AgAlTi in P6<sub>3</sub>/mmc was studied in PET-OMat-S (machine-learned potential), where its enthalpy of formation equals -0.18 eV atom⁻¹.
Within hybrid DFT (HSE06), Cu<sub>3</sub>HfSe<sub>4</sub> in P-43m is found to have an enthalpy of formation of -0.63 eV atom⁻¹.
Within r2SCAN+rVV10, Cu<sub>4</sub>Ni in I4/m is found to have an enthalpy of formation of 0.02 eV atom⁻¹.
Within DFT (r2SCAN), MoSbTi in I4mm is found to have an enthalpy of formation of -0.18 eV atom⁻¹.
C<sub>3</sub>N<sub>3</sub>Nb<sub>4</sub>Ta<sub>2</sub> in P3m1 was studied in rMS-RPBEl, where its enthalpy of formation equals -0.75 eV atom⁻¹.
Within DFT (LDA), Br<sub>4</sub>KPdRb in Pmmm (remark: doubtful: it includes the strain energy of another functional's geometry) is found to have an enthalpy of formation of -1.39 eV atom⁻¹.
MoVN2 in P-6 was studied in vdW-DF2, where its enthalpy of formation equals -0.69 eV atom⁻¹.
Ca<sub>2</sub>CuGaRh in Imm2 was studied in AM05 (remark: doubtful: it includes the strain energy of another functional's geometry), where its enthalpy of formation equals -0.41 eV atom⁻¹.